compound & system & functional & remark & Bader charge of the reacting Ti atom at the transition state [e] & Bader charge of the reacting O atom at the transition state [e] & Bader charge of the reacting S atom at the transition state [e] & Bader charge of the reacting F atom at the transition state [e] \\
\hline
pristine rutile TiO$_{2}$(110) & etch step SF6(g) → F (on 1 Ti) + SF5 (on 1 O) (SF6 breaking its S-F bond), 1.15 nm² cell & r²SCAN+rVV10 & its electronic state is in doubt; sensitive to the slab's thickness; the saddle may be that of another motion & 2.40 & -1.05 & 3.45 & -0.62 \\